Computed values

LAK ΔSCF on r²SCAN geometries predicts that an O atom (neighbours Zn at 1.90 Å (which has 4 O), Zn at 1.96 Å (4 O), Zn at 1.97 Å (3 O), In at 2.19 Å (6 O); H at 2.14 Å; 2.02 Å from the defect) at an O vacancy with one H 3.1 Å away (charge -1; as H on metal; the missing O was bonded to 1 Ga and 2 Zn; the metals nearest to the vacant site are Zn at 1.6 Å, Ga at 1.6 Å, Zn at 2.2 Å, Zn at 2.6 Å and In at 3.3 Å) in amorphous In-Ga-Zn oxide (In:Ga:Zn = 2:1:1) (remark: not checked against measurements; a learned potential made the glass; the structure isn't a minimum in HSE06; it may ionize in a larger cell; metals trap two of the electrons, and in HSE06 such forms are almost never as stable as charge +1; without the cell's charged background, about 0.2 eV higher per unit of positive charge) has a core-level O 1s binding-energy shift (relative to its element's mean in the defect-free film) of -0.57 eV.